DFT results

r²SCAN predicts that orthorhombic Zn2Cu3La2 (space group Cmcm, No. 63) has an EFG V_zz (Zn) of -2.97 ×10²¹ V/m², a η_Q(Zn) of 0.40, a modulus of the zinc nuclear quadrupole coupling e²Qq/h of 8.77 MHz and a highest pure quadrupole resonance frequency of zinc of 2.55 MHz.